1. Cu2TiTe3 (P21/m): PBEsol+DMFT theoretical bandgap 0.0 eV